Simulation summary

r2SCAN gives the defect complex of Ga_Si with off-centre O_Ni in NiSi [No. 62] (MnP-type, 96-site supercell, pair separation 2.03 Å, lattice-site separation 2.31 Å, no common host neighbors, O coordinated by 2 Si) a closest O-Si contact of 1.70 Å and an off-centre shift of oxygen relative to its lattice site of 1.12 Å. HSE06 predicts that interstitial Ni in MgAl2O4 spinel [Fd-3m] (remark: a lower state may be missing; this method missed its lab check on levels) has a zero-phonon line for hole capture in charge state +1 of 3.95 eV, a reorganization energy for hole capture by the q = +1 defect of 1.81 eV, an avg. phonon energy (h⁺ capture at q = +1) of 66 meV, a lower-bound Huang-Rhys factor for capture of a hole by the defect with charge +1 of 27.6, a classical energy barrier for hole capture by multiphonon emission at charge +1 of 0.63 eV and an emission maximum assuming radiative hole capture by a center of charge +1 of 2.14 eV.